Crystal	System	Theory	Remark	Result
amorphous SiO2 with 4.1 OH per nm²	reaction O-H* + Ru(tmm)(CO)3 → O-Ru(CO)3(tmm·H)* (Ru(tmm)(CO)3 = tricarbonyl(trimethylenemethane)ruthenium) at a full inhibitor layer of pivalic acid (bound by tBuCOOH + OH* → C5H9O2* + H2O; 2.8 per nm²), less one molecule per cell,, 1.45 nm² cell, gas at 10 Pa	transition-state theory on HSE06-D3(BJ)//r2SCAN+rVV10	not checked against measurements; an unconfirmed saddle; one patch of a glass that a learned potential made; the product can fall back, so it assumes a further step that takes 1 s; the slab has a lower form; with estimated vibrations	log10 of the net rate per site in s⁻¹, ignoring competing reactions (150 °C) -12.1; log10 of the net rate per site in s⁻¹, ignoring competing reactions (250 °C) -11.2; log10 of the net rate per site in s⁻¹, ignoring competing reactions (350 °C) -11.7
CH3CHCHC* → CH2CHCHC* + H* on the Si-terminated C54-TiSi2(111) surface	-	harmonic transition-state theory on rev-vdW-DF2	this method missed its lab check on barriers; the surface itself rearranges	log10 of the forward rate constant in s⁻¹ (200 °C) 1.1; log10 of the forward rate constant in s⁻¹ (300 °C) 3.2; log10 of the forward rate constant in s⁻¹ (400 °C) 4.6; log10 of the backward rate constant in s⁻¹ (300 °C, per site at unit coverages) 4.1